Calculated properties

When an O atom (bonded to 3 Ga at 1.90 to 1.92 Å) in amorphous InGaZnO4 generated with a cooling rate of 3 K/ps (pristine, quenched model 2) is calculated with DFT-r2SCAN (remark: such values missed their lab check; a learned potential made the glass), the NQCC C_Q for ¹⁷O is 6.29 MHz and the η_Q is 0.48.

When ZnCl2 on the (0001) surface of ruthenium is calculated with optB88-vdW//rev-vdW-DF2 (remark: the same calculation in rev-vdW-DF2 missed its lab check on binding energies; some starts fell apart, so it may be short-lived), the adsorption free energy in the harmonic approximation at 200 °C and 10 Pa is -0.85 eV, the adsorption free energy in the harmonic approximation at 300 °C and 10 Pa is -0.63 eV and the adsorption free energy in the harmonic approximation at 400 °C and 10 Pa is -0.41 eV.

When a surface O atom (bonded to Si, and to In of the adsorbate; 0.4 Å below the adsorbate-free surface's top heavy atom) beside the adsorbed product of the step In-O-H* + HfCl4 → In-O-HfCl3* + HCl (earlier: InMe3 binds at O-H and loses Me as CH4, then H2O replaces the grafted group's Me with OH, releasing CH4 (twice)) on α-cristobalite SiO2(101) with 4.9 single silanols per nm² (coverage 0.61 per nm²) is calculated with HSE06 ΔSCF on r2SCAN+rVV10 geometries (remark: its lab check passed, but had no case like this; the product may have lower forms), the O 1s core ionization energy (relative to the vacuum level of the surface with no adsorbate, calibrated using one experimental peak) is 536.56 eV and the O 1s relative binding energy (substrate line set to zero) is -1.39 eV.

We ran PBEsol ΔSCF on r2SCAN+rVV10 geometries on an F atom (bonded to 3 Mo of the surface; one of 2 alike) of reacted F2 (split into 2 × F (on Mo)) on p(2×1)-O/Mo(110) (0.5 ML, threefold hollow) (areal coverage of 0.89 per square nanometer) (remark: not checked against measurements; other products may be lower) and found that its F 1s XPS BE shift (ref. F bonded to F in F2 gas, adsorbate-free surface WF added) is -7.21 eV.

We ran DD-RSH-CAM on C replacing Hf in monoclinic HfO2 [No. 14] (remark: this charge state isn't settled) and found that its shortest C–O bond length, q = +4 is 1.23 Å, its C off-site displacement, q = +4 is 0.71 Å, its shortest C–O bond length, q = +3 is 1.26 Å, its C off-site displacement, q = +3 is 1.37 Å, its shortest C–O bond length, q = +1 is 1.26 Å and its C off-site displacement, q = +1 is 1.32 Å.

We ran DFT-r2SCAN on Cr on Ga's site in wurtzite GaN [P63mc] and found that its Q_Bader(Cr), q = +3 is 1.90 e, its Q_Bader(Cr), q = +2 is 1.83 e, its Q_Bader(Cr), q = +1 is 1.75 e and its Q_Bader(Cr), q = 0 is 1.60 e.

When the oxygen monovacancy (V_O) in sapphire (Al2O3) (defect charge q = 0, n_def = 1 × 10^20 cm^-3, orientation-averaged) is calculated with PBEsol (partly with r2SCAN force constants) + T-matrix and Boltzmann transport (remark: the same calculation in r2SCAN missed its lab check; a lower structure may have been missed; this charge state may not be the stable one), the phononic thermal conductivity k_ph at 200 K is 58.3 W/m-K, the phononic thermal conductivity k_ph at 400 K is 23.3 W/m-K and the phononic thermal conductivity k_ph at 600 K is 15.1 W/m-K.

We ran r2SCAN+rVV10 on the reaction N-H* + Ru(EtCp)2 → N-Ru(EtCp)* + EtCpH (Ru(EtCp)2 = bis(ethylcyclopentadienyl)ruthenium) at a full inhibitor layer of trichloro(propyl)silane (bound by Si(nPr)Cl3 + H* → SiC3H7Cl2* + HCl; 2.6 per nm²) on amorphous Si3N4, surface groups: 4.3 NH2/nm² + 4.3 NH/nm² (supercell area of 1.16 nm²) (remark: one patch of a glass that a learned potential made; the slab has a lower form) and found that its transition-state H–C distance (reacting atoms) is 3.03 Å, its transition-state Ru–N distance (reacting atoms) is 2.22 Å, its transition-state N–H distance (reacting atoms) is 1.65 Å, its reacting ruthenium–carbon distance at the transition state, shortest of 5 is 2.19 Å and its longest reacting Ru–C bond distance in the transition-state structure, of 5 is 3.51 Å.

When tricarbonyl(2,3-dimethylbutadiene)ruthenium adsorbed on a full inhibitor layer of acetylacetone (enol) (bound by Hacac → C5H7O2* + ½ H2; 3.4 per nm²) on bare TiN(100) (1.78 nm² cell, gas at 10 Pa) is calculated with transition-state theory on r2SCAN+rVV10 (remark: not checked against measurements; its electronic state is in doubt; with estimated vibrations), the common logarithm of the fraction of sites occupied by the intact molecule at equilibrium at 250 °C, disregarding reactions is -10.5.

We ran DD-r2SCAN on Al on Hf's site next to F on O's site in HfZrO4 [Pc] (an ordered alloy, in its lowest form at each charge) (remark: not checked against measurements) and found that its relaxation volume in charge state 0 is -2.0 Å3, its dE_f/dε for biaxial strain in the (001) plane, tension positive, q = 0 is 46 meV/% and its ∂E_form/∂ε for [100] uniaxial loading with free lateral relaxation, tensile strain positive, charge 0 is -23 meV/%.